At the PET-MAD-S 1.6 (machine-learned potential) level, a neutral F interstitial defect in monoclinic Mg3Zn4S7 in Cm (42-atom cell, from the pure elements) shows a formation energy of -3.0 eV.
According to r2SCAN+SOC, a neutral vacancy on the Sn sublattice (site 2 of 6) in orthorhombic Sn3Ge3Si in Imm2 (28-atom cell, from the pure elements) (remark: doubtful: it includes the strain energy of another functional's geometry) has a formation energy of 2.1 eV.
According to HSE06, a neutral vacancy on the O sublattice (site 3 of 3) in monoclinic CaSnAs2O8 in C2/m (48-atom cell, from the pure elements) has a formation energy of 3.1 eV.
At the r2SCAN+rVV10 level, a neutral Re-on-Se antisite in triclinic Re2SeTe3 in P-1 (36-atom cell, from the pure elements) shows a formation energy of 5.5 eV.
According to r2SCAN+rVV10, a neutral Li interstitial defect in tetragonal Cs2ZrBr5I in I4mm (36-atom cell, from the pure elements) (remark: doubtful) has a formation energy of -0.8 eV.
At the r²SCAN level, a neutral vacancy on the Al sublattice (14-fold site) in tetragonal ScMn4Al8 in I4/mmm (26-atom cell, from the pure elements) (remark: doubtful: the cells may be in different spin or electronic states, so their differences needn't come from the stated change) shows a formation energy of 0.9 eV.
At the r²SCAN level, a neutral vacancy on the Ru sublattice (next to 2 Al and 6 Ti) in orthorhombic Ti2Ru3RhAl2 in Pmm2 (32-atom cell, from the pure elements) shows a formation energy of 2.8 eV.
According to PET-MAD-S 1.6 (machine-learned potential), a neutral Au-on-Zn antisite in triclinic La8AuZn2 in P-1 (33-atom cell, from the pure elements) has a formation energy of -1.1 eV.
According to PET-OMat-S (machine-learned potential), a neutral S-on-Mo antisite (next to 4 S and 2 Se) in monoclinic MoVS2Se2 in Pm (24-atom cell, from the pure elements) (remark: doubtful: it includes the strain energy of another functional's geometry) has a formation energy of 5.5 eV.
According to r²SCAN, a neutral vacancy on the Zr sublattice (next to 1 Nb, 12 Zn and 3 Zr) in monoclinic HfZr2NbZn8 in Cm (36-atom cell, from the pure elements) has a formation energy of 1.9 eV.
At the rVV10 level, a neutral vacancy on the Sn sublattice in orthorhombic HfSnTe4 in Cmc2_1 (36-atom cell, from the pure elements) (remark: doubtful) shows a formation energy of 1.4 eV.
According to PBEsol, a neutral vacancy on the Cl sublattice (site 1 of 2) in rhombohedral Na3LuCl6 in R3 (30-atom cell, from the pure elements) has a formation energy of 4.5 eV.
At the r2SCAN-L level, a neutral Fe-on-Nb antisite (site 1 of 5) in tetragonal Nb14WFe in P4/mmm (32-atom cell, from the pure elements) (remark: doubtful: it includes the strain energy of another functional's geometry) shows a formation energy of 0.4 eV.
According to PET-MAD-S 1.6 (machine-learned potential), a neutral Mo-on-Ti antisite in tetragonal TiTaMo2 in P4mm (32-atom cell, from the pure elements) has a formation energy of -0.2 eV.
At the HSE06 level, a neutral La-on-Zr antisite in LaZr2CrN4 in P21/m (32-atom cell, from the pure elements) (remark: doubtful: it includes the strain energy of another functional's geometry) shows a formation energy of -0.2 eV.
According to SG4, a neutral N interstitial defect in tetragonal PtAu in P4/nmm (36-atom cell, Pt-rich) (remark: doubtful: it includes the strain energy of another functional's geometry) has a formation energy of 2.6 eV.
According to HSE06, a neutral O interstitial in tetragonal Cs4O5At in I4 (30-atom cell, from the pure elements) (remark: doubtful: it includes the strain energy of another functional's geometry) has a formation energy of 2.0 eV.
According to HSE06, a neutral vacancy on the Ga sublattice in hexagonal Zr2GaN in P6_3/mmc (32-atom cell, from the pure elements) (remark: doubtful: it includes the strain energy of another functional's geometry) has a formation energy of 2.9 eV.
At the r2SCAN+D3(BJ)-ATM level, a neutral Hf vacancy in LaHfRh2 in P4/mmm (32-atom cell, from the pure elements) shows a formation energy of 3.8 eV.
At the r2SCAN+rVV10 level, a neutral H interstitial defect in tetragonal Ba5Bi2O2 in P4/mmm (36-atom cell, from the pure elements) (remark: doubtful: it includes the strain energy of another functional's geometry) shows a formation energy of 0.4 eV.
At the r²SCAN level, a neutral Rh vacancy in Mg2ZrRh in C2/m (32-atom cell, from the pure elements) shows a formation energy of 2.4 eV.
At the LDA level, a neutral Te vacancy in HgZn2SeTe2 in I-4m2 (30-atom cell, from the pure elements) (remark: doubtful: it includes the strain energy of another functional's geometry) shows a formation energy of 1.8 eV.
According to WC, a neutral Hf interstitial in orthorhombic Zr3HfO8 in Pmm2 (24-atom cell, from the pure elements) (remark: doubtful: it includes the strain energy of another functional's geometry) has a formation energy of 2.7 eV.
At the MACE-MPA-0 (machine-learned potential) level, a neutral vacancy on the Ge sublattice in orthorhombic HfGeO4 in Cmmm (24-atom cell, from the pure elements) shows a formation energy of 10.2 eV.
At the r2SCAN+D3(BJ)-ATM level, a neutral La interstitial in Na2LaYSe4 in P2/m (32-atom cell, from the pure elements) (remark: doubtful: it includes the strain energy of another functional's geometry) shows a formation energy of 0.5 eV.
According to r2SCAN+D4, a neutral Cu vacancy (next to 8 Cu and 2 Si) in CaCu11Si in P-1 (26-atom cell, from the pure elements) has a formation energy of 1.1 eV.
At the r2SCAN+SOC level, a neutral Y vacancy (next to 8 Cu and 4 Si) in Y2Cu3Si in Fmmm (36-atom cell, from the pure elements) (remark: doubtful: it includes the strain energy of another functional's geometry) shows a formation energy of 3.9 eV.
According to r2SCAN+SOC, a neutral Zr vacancy (site 3 of 4) in Zr4VC2N3 in Imm2 (30-atom cell, from the pure elements) (remark: doubtful: it includes the strain energy of another functional's geometry) has a formation energy of 4.0 eV.
At the r2SCAN+SOC level, a neutral Mo-on-Nb antisite in cubic Nb3Mo5 in Im-3m (32-atom cell, Nb-rich) shows a formation energy of 0.4 eV.
According to SOGGA11, a neutral vacancy on the P sublattice (site 6 of 6) in rhombohedral Ga7P6Sb in R3m (42-atom cell, from the pure elements) (remark: doubtful: it includes the strain energy of another functional's geometry) has a formation energy of 2.3 eV.
At the r²SCAN level, a neutral As vacancy (site 1 of 5) in In5AlAs5Sb in P3m1 (36-atom cell, from the pure elements) (remark: doubtful) shows a formation energy of 2.6 eV.
According to vdW-DF, a neutral Cs vacancy (next to 4 As and 8 Cs) in Cs3As in P63cm (24-atom cell, Cs-rich) (remark: doubtful: it includes the strain energy of another functional's geometry) has a formation energy of 0.8 eV.